First-principles data

formula; space group; functional; result
calcite CaCO3; R-3c; an optimally tuned hybrid (PBE-based); "calculated excess of the least direct gap over the band gap, by the optimally tuned hybrid 0.24 eV; tuned share of exact exchange at short range 36.3 %; spread of the Wannier function that it's tuned on 1.62 Å²"
MgAl2S4; Pnma; an optimally tuned hybrid (PBE-based); "calculated excess of the least direct gap over the band gap, by the optimally tuned hybrid 0.01 eV; tuned share of exact exchange at short range 36.0 %; spread of the Wannier function that it's tuned on 1.98 Å²"
SnB4S7; Pmn21; an optimally tuned hybrid (PBE-based, with a spin-orbit correction); calculated excess of the least direct gap over the band gap, by the optimally tuned hybrid 0.21 eV
Cu2ZnSiSe4; Pmn21; an optimally tuned hybrid (PBE-based, with a spin-orbit correction); calculated excess of the least direct gap over the band gap, by the optimally tuned hybrid 0.00 eV
Cd2SeS; I-42d; an optimally tuned hybrid (PBE-based, with a spin-orbit correction); calculated excess of the least direct gap over the band gap, by the optimally tuned hybrid 0.00 eV
Ca2Si5N8; Cc; an optimally tuned hybrid (PBE-based); "calculated excess of the least direct gap over the band gap, by the optimally tuned hybrid 0.22 eV; tuned share of exact exchange at short range 28.2 %; spread of the Wannier function that it's tuned on 1.48 Å²"
Ag2AlBS4; I-4; an optimally tuned hybrid (PBE-based, with a spin-orbit correction); calculated excess of the least direct gap over the band gap, by the optimally tuned hybrid 0.19 eV
AgAlTe2; I-42d; an optimally tuned hybrid (PBE-based, with a spin-orbit correction); calculated excess of the least direct gap over the band gap, by the optimally tuned hybrid 0.00 eV
Ca2Nb2O7; Fd-3m; an optimally tuned hybrid (PBE-based, with a spin-orbit correction); calculated excess of the least direct gap over the band gap, by the optimally tuned hybrid 0.00 eV
Y2O2(O2); C2/m; an optimally tuned hybrid (PBE-based, with a spin-orbit correction); calculated excess of the least direct gap over the band gap, by the optimally tuned hybrid 0.15 eV
MgAl2O4 spinel; Fd-3m; an optimally tuned hybrid (PBE-based); "calculated excess of the least direct gap over the band gap, by the optimally tuned hybrid 0.01 eV; tuned share of exact exchange at short range 36.0 %; spread of the Wannier function that it's tuned on 0.86 Å²"
LaSiBO5; P31; an optimally tuned hybrid (PBE-based, with a spin-orbit correction); calculated excess of the least direct gap over the band gap, by the optimally tuned hybrid 0.00 eV
tetragonal ZrOS; -; an optimally tuned hybrid (PBE-based, with a spin-orbit correction); calculated excess of the least direct gap over the band gap, by the optimally tuned hybrid 0.00 eV
BiCuO2; P21/m; an optimally tuned hybrid (PBE-based, with a spin-orbit correction); calculated excess of the least direct gap over the band gap, by the optimally tuned hybrid 0.47 eV
sulvanite-type Cu3TaSe4; P-43m; an optimally tuned hybrid (PBE-based, with a spin-orbit correction); calculated excess of the least direct gap over the band gap, by the optimally tuned hybrid 0.58 eV
LiGeTe2; P-1; an optimally tuned hybrid (PBE-based, with a spin-orbit correction); calculated excess of the least direct gap over the band gap, by the optimally tuned hybrid 0.21 eV
ordered In0.75Al0.25Sb; P-43m; an optimally tuned hybrid (PBE-based, with a spin-orbit correction); calculated excess of the least direct gap over the band gap, by the optimally tuned hybrid 0.00 eV
Sc2O2S; P63/mmc; an optimally tuned hybrid (PBE-based); "calculated excess of the least direct gap over the band gap, by the optimally tuned hybrid 0.55 eV; tuned share of exact exchange at short range 31.3 %; spread of the Wannier function that it's tuned on 2.12 Å²"
MgF2; Pa-3; an optimally tuned hybrid (PBE-based); "calculated excess of the least direct gap over the band gap, by the optimally tuned hybrid 0.00 eV; tuned share of exact exchange at short range 46.7 %; spread of the Wannier function that it's tuned on 0.55 Å²"
Ca3GaAs3; Pnma; an optimally tuned hybrid (PBE-based, with a spin-orbit correction); calculated excess of the least direct gap over the band gap, by the optimally tuned hybrid 0.00 eV
chalcopyrite ZnSnP2; -; an optimally tuned hybrid (PBE-based, with a spin-orbit correction); calculated excess of the least direct gap over the band gap, by the optimally tuned hybrid 0.00 eV
LaZn3As3; Pnma; an optimally tuned hybrid (PBE-based, with a spin-orbit correction); calculated excess of the least direct gap over the band gap, by the optimally tuned hybrid 0.15 eV
gamma-Bi2Sn2O7; -; an optimally tuned hybrid (PBE-based, with a spin-orbit correction); calculated excess of the least direct gap over the band gap, by the optimally tuned hybrid 0.31 eV
ZnBeTe2; P-4m2; an optimally tuned hybrid (PBE-based, with a spin-orbit correction); calculated excess of the least direct gap over the band gap, by the optimally tuned hybrid 0.23 eV